Calculated properties

Task: estimate the r²SCANh result for Ca3Ga2As2S2 (R-3m).
Answer: magnetic moment 0.00 μB per atom

Task: estimate the DFT (r2SCAN) result for ScZr2V3N3 (#123).
Answer: magnetic moment 0.03 μB per atom

Task: estimate the DFT (r2SCAN) result for Er3Cu3AlSi2 (Cmc21) (remark: 4f moments left out).
Answer: magnetic moment 0.00 μB per atom

Task: estimate the DFT (r2SCAN) result for BaAlTaO5 (#64).
Answer: magnetic moment 0.00 μB per atom

Task: estimate the DFT (r2SCAN) result for Li3PaO4 (Pm-3n).
Answer: magnetic moment 0.00 μB per atom

Task: estimate the DFT (r2SCAN) result for Hf5Ir2Cu3AlSn4 (P1).
Answer: magnetic moment 0.00 μB per atom

Q: What does DFT (r2SCAN) give for Ba3Ga3PaGe2O14 (#150)?
A: The magnetic moment is 0.00 μB per atom.

Q: What does DFT (r2SCAN) give for MnFe2Si3 (Cmmm) (remark: the magnetic order is undecided)?
A: The magnetic moment is 0.08 μB per atom.